First-principles data

Crystal; Case; Method; Remark; Hf 4f7/2 XPS binding energy referred to the vacuum level of the surface before adsorption and calibrated to a single measured peak [eV]
pristine monoclinic HfO2(001); "surface Hf atom (bonded to 5 O, and to Cl of the adsorbate; 0.9 Å below the adsorbate-free surface's top heavy atom; one of 2 alike) beside reacted TiCl4 (split into Cl3Ti (on Hf and O) and Cl (on Hf)), adsorption density 0.95 nm⁻²"; r2SCAN ΔSCF on r2SCAN+rVV10 geometries; "its lab check passed, but had no case like this; the surface is metastable, as it has a lower form; its calibration, in a metal, may not carry over; other products may be lower; less sure for a transition metal in a compound"; 21.96
(101) surface of α-cristobalite SiO2 with a single-silanol density of 4.9 nm⁻²; "Hf atom (in Cl2HHfSe; bonded to 2 Cl and Se, and to 2 O of the surface) of the adsorbed product of the step O-HfCl3* + H2Se → O-HfCl2(SeH)* + HCl (earlier: HfCl4 binds at O-H and loses Cl as HCl), adsorption density 0.61 nm⁻²"; HSE06 ΔSCF on r2SCAN+rVV10 geometries; "its lab check passed, but had no case like this; its calibration, in a metal, may not carry over; the product may have lower forms; less sure for a transition metal in a compound"; 22.94